First-principles data

r2SCAN+rVV10 predicts that interstitial Mg in In4As3P (Pmm2) has a V(host + one Mg atom) − V(host) of 30.7 Å³ and a net spin moment change of the simulation cell after inserting one magnesium atom of 0.00 Bohr magnetons.
r²SCAN gives interstitial magnesium (Mg_i) in ordered Ge0.3125Si0.6875 (P1) a V(host + one Mg atom) − V(host) of 10.3 Å³ and a net spin moment change of the simulation cell after inserting one magnesium atom of 0.00 Bohr magnetons.
r²SCAN gives interstitial magnesium (Mg_i) in Sc5S7 (C2/m) a V(host + one Mg atom) − V(host) of 15.3 Å³ and a net spin moment change of the simulation cell after inserting one magnesium atom of 0.00 Bohr magnetons.
r²SCAN gives interstitial magnesium (Mg_i) in zinc-blende Ge0.5Si0.5 a V(host + one Mg atom) − V(host) of 11.1 Å³ and a net spin moment change of the simulation cell after inserting one magnesium atom of 0.00 Bohr magnetons.
r²SCAN gives interstitial magnesium (Mg_i) in TaW (Fd-3m) a V(host + one Mg atom) − V(host) of 24.9 Å³ and a net spin moment change of the simulation cell after inserting one magnesium atom of 0.00 Bohr magnetons.
r2SCAN+rVV10 predicts that interstitial magnesium (Mg_i) in ordered CdTe0.2Se0.8 (P3m1) (remark: with one Cd atom pushed out of its site) has a V(host + one Mg atom) − V(host) of 13.7 Å³.